| compound | case | method | length of the breaking N-N bond at the TS [Å] | magnitude of the imaginary vibrational wavenumber at the saddle point, slab kept rigid [1/cm] | net adsorbate charge at the transition state from Bader analysis [e] | zero-point energy correction to the forward activation energy [eV] |
|---|---|---|---|---|---|---|
| reaction N2* → 2 N* on Al-terminated D023-ZrAl3(110) | - | rev-vdW-DF2 | 1.87 | 403 | -3.24 | -0.04 |
| reaction N2H4* → 2 NH2* on Ir(211) precovered with 1.6 (MeCp) per nm² | surface cell area 1.82 nm² | rev-vdW-DF2 | 1.75 | 454 | 0.06 | -0.08 |